Simulation summary

With HSE06, on r2SCAN's cells, we obtain for Nb2NdO6F (Imma, No. 74) (remark: 4f levels left out) a pressure coefficient of the HSE06 band gap of 19.9 meV per GPa and a HSE06 band gap volume deformation potential of -2.80 eV.
With HSE06, on r2SCAN's cells, we obtain for Ta2NdO6F (Imma, No. 74) (remark: 4f levels left out) a pressure coefficient of the HSE06 band gap of 17.9 meV per GPa and a HSE06 band gap volume deformation potential of -2.69 eV.